carbon interstitial (C_i) in the vicinity of the SiO2–4H-SiC(1-100) interface, 1.0 Å into the amorphous SiO2 from interface 2, bonded to 1 C + 1 O at charge +2, bonded to 1 C + 1 O + 1 Si at charge -2; TASK (remark: one site in one model; shallow levels aren't counted; includes a wider rearrangement of the stack; the defect moves or rebonds away from this site); favoured charge state with the Fermi energy at the 4H-SiC VBM: 2 e; q(E_F = E_C), 4H-SiC: 0.00 e